Pd<sub>2</sub>ZnSi(212) slab [P2<sub>1</sub>]
functional: r²SCAN
surface formation energy: 1.32 J m-2

IrSn<sub>2</sub>(110) slab [Fm-3m]
functional: r²SCAN
surface formation energy: 0.97 J m-2

PbCdBr<sub>4</sub>(120) slab [P2<sub>1</sub>2<sub>1</sub>2<sub>1</sub>]
functional: r²SCAN+rVV10
surface formation energy: 0.25 J m-2

Mg<sub>5</sub>PtV<sub>12</sub>O<sub>36</sub>(02-1) slab [P-1]
functional: r²SCAN
remark: may be polar
surface formation energy: 0.89 J m-2